Simulation summary

Q: What does PBEsol give for Sn2F3I (Cmcm) (+1% uniaxial strain along [100])?
A: The d<sub>max</sub> from I to its first coordination shell is 3.793 angstrom and the average transverse strain is -0.272 %.

Q: What does r2SCAN+D3(BJ) give for beta-BiI (C2/m) (+1% uniaxial strain along [100])?
A: The d<sub>max</sub> from I to its first coordination shell is 3.125 angstrom.

Q: What does PBEsol give for CaI<sub>2</sub> (calcium iodide) (Pnnm, orthorhombic) (+1.6% axial strain in the [010] direction)?
A: The d<sub>max</sub> from I to its first coordination shell is 3.137 angstrom and the average transverse strain is -0.646 %.

Q: What does PBEsol give for Ag<sub>4</sub>RbCsI<sub>6</sub> (Amm2, orthorhombic) (-2.4% axial strain in the [010] direction)?
A: The d<sub>max</sub> from I to its first coordination shell is 2.917 angstrom and the average transverse strain is 0.882 %.